DFT results

compound & system & functional & remark & Et − Ev (0/-1), 4H-SiC [eV] & Et − Ev (-1/-2), 4H-SiC [eV] \\
\hline
carbon at an interstitial site near the interface of nitrided SiO2 with the polar basal faces of 4H-SiC & 5.6 Å into the amorphous SiO2 from interface 2, the C face, (000-1), of 4H-SiC against nitrided SiO2, bonded to 2 O + 1 Si at charge +2, bonded to 1 O + 2 Si at charge -2 & DFT (r2SCAN) & one site in one model; includes a wider rearrangement of the stack; its rebonding leaves an atom further out short of a bond; involves a charge that breaks a bond of the interface's own; the defect moves or rebonds away from this site; not converged with the cell's size; the same calculation in HSE06 missed its lab check & 1.93 & 2.56 \\